r2SCAN+rVV10 gives TiGe$_2$O$_6$ [C2] (remark: doubtful: it includes the strain energy of another functional's geometry) an enthalpy of mixing ΔH$_{mix}$ from the P3221 end members GeO$_2$ and TiO$_2$ of -0.042 meV/atom.